Calculated properties

r2SCAN + T-matrix and Boltzmann transport run on aluminum nitride (AlN), Al-site Ti, charge q = 0, spin moment 1 μB, n_def = 1×10²⁰ cm⁻³, orientationally averaged (remark: this method missed its lab check; leaves out scattering by the defect's spin or reorientation) finished: kL (T = 200 K) = 244 W/(m K), kL (T = 400 K) = 126 W/(m K), kL (T = 600 K) = 87.2 W/(m K)
HSE06 (partly with r2SCAN force constants) + T-matrix and Boltzmann transport run on zinc-blende GeSi [F-43m], Sn on Si's site, ordered model, neutral, 1e20 defects/cm³ (remark: the same calculation in r2SCAN missed its lab check; the real, disordered material conducts heat much less well) finished: kL (T = 200 K) = 76.7 W/(m K), kL (T = 400 K) = 44.6 W/(m K), kL (T = 600 K) = 33.2 W/(m K)
PBEsol (partly with r2SCAN force constants) + T-matrix and Boltzmann transport run on 4H-silicon carbide, C-site As, 4H structure, h site of the C sublattice, defect charge +1, 1 × 10^20 defects per cm³, scattering by free carriers omitted, mean over directions (remark: the same calculation in r2SCAN missed its lab check on dopants that give free carriers; the defect's scattering is probably a little low) finished: kL (T = 200 K) = 284 W/(m K), kL (T = 400 K) = 128 W/(m K), kL (T = 600 K) = 87.6 W/(m K)
PBEsol (partly with r2SCAN force constants) + T-matrix and Boltzmann transport run on zinc-blende GaAs [F-43m], interstitial W, neutral, 1e20 defects/cm³ (remark: the same calculation in r2SCAN missed its lab check; from a small supercell, whose images affect the defect strongly; the force constants are rough) finished: kL (T = 200 K) = 20.0 W/(m K), kL (T = 400 K) = 12.1 W/(m K), kL (T = 600 K) = 8.83 W/(m K)
HSE06 (partly with r2SCAN force constants) + T-matrix and Boltzmann transport run on magnesium oxide (MgO), Mg-site Ge, N_defect = 1e20 cm^-3, charge state +2, free-carrier scattering omitted (remark: the same calculation in r2SCAN missed its lab check on dopants that give free carriers; the defect's scattering is probably a little low) finished: kL (T = 200 K) = 63.8 W/(m K), kL (T = 400 K) = 32.8 W/(m K), kL (T = 600 K) = 21.6 W/(m K)
r2SCAN + T-matrix and Boltzmann transport run on ZnInGaO4 [R3m], La on Zn's site, ordered model, charge +1, no free-carrier scattering, 1e20 defects/cm³, averaged over directions (remark: this method missed its lab check on dopants that give free carriers; the defect's scattering is probably a little low; the real, disordered material conducts heat much less well) finished: kL (T = 200 K) = 21.1 W/(m K), kL (T = 400 K) = 11.0 W/(m K), kL (T = 600 K) = 7.70 W/(m K)
PBEsol (partly with r2SCAN force constants) + T-matrix and Boltzmann transport run on alpha-alumina, O-site Br, +1 charge state, 1 × 10²⁰ defects per cm³, excluding scattering by free carriers, isotropic average (remark: the same calculation in r2SCAN missed its lab check on dopants that give free carriers; the defect's scattering is probably a little low) finished: kL (T = 200 K) = 43.0 W/(m K), kL (T = 400 K) = 20.0 W/(m K), kL (T = 600 K) = 13.7 W/(m K)
PBEsol (partly with r2SCAN force constants) + T-matrix and Boltzmann transport run on beta-silicon nitride, N-site As, isotropic average, 1×10²⁰ cm⁻³ defects on 6h N sites, charge state +2, relaxed to As_i–V_N-like geometry, electron-phonon scattering excluded (remark: the same calculation in r2SCAN missed its lab check on dopants that give free carriers; the defect's scattering is probably a little low; this method makes the pure crystal's conductivity far too high) finished: kL (T = 200 K) = 61.6 W/(m K), kL (T = 400 K) = 39.9 W/(m K), kL (T = 600 K) = 30.6 W/(m K)
HSE06 (partly with r2SCAN force constants) + T-matrix and Boltzmann transport run on gallium nitride (GaN), Zn at an interstitial site, +2 charge state, 1 × 10²⁰ defects per cm³, excluding scattering by free carriers, isotropic average (remark: the same calculation in r2SCAN missed its lab check on dopants that give free carriers; the defect's scattering is probably a little low) finished: kL (T = 200 K) = 150 W/(m K), kL (T = 400 K) = 79.0 W/(m K), kL (T = 600 K) = 56.9 W/(m K)
PBEsol (partly with r2SCAN force constants) + T-matrix and Boltzmann transport run on cubic BAs [F-43m], W on B's site, charge -1, W relaxed off the site, like an interstitial beside a vacancy, no free-carrier scattering, 1e20 defects/cm³ (remark: the same calculation in r2SCAN missed its lab check on dopants that give free carriers; rough, as its electronic state depends on the k-points; sensitive to a small gap between the defect's levels) finished: kL (T = 200 K) = 85.7 W/(m K), kL (T = 400 K) = 54.9 W/(m K), kL (T = 600 K) = 44.4 W/(m K)
r2SCAN + T-matrix and Boltzmann transport run on C [Fd-3m], Cl on C's site, charge +1, no free-carrier scattering, 1e20 defects/cm³ (remark: this method missed its lab check on dopants that give free carriers) finished: kL (T = 200 K) = 894 W/(m K), kL (T = 400 K) = 397 W/(m K), kL (T = 600 K) = 345 W/(m K)
HSE06 (partly with r2SCAN force constants) + T-matrix and Boltzmann transport run on c-boron phosphide, B-site As, N_defect = 1e20 cm^-3, charge state +2, free-carrier scattering omitted (remark: the same calculation in r2SCAN missed its lab check on dopants that give free carriers; from a small supercell, whose images affect the defect strongly) finished: kL (T = 200 K) = 287 W/(m K), kL (T = 400 K) = 140 W/(m K), kL (T = 600 K) = 99.0 W/(m K)